DFT results

## ordered In₀.₅Al₀.₅P (P4̄m2), Si replacing In
DFT (r2SCAN) results
d_min(Si–P), q = +1: 2.30 angstrom
magnitude of the Si displacement from its lattice site for defect charge +1: 0.01 angstrom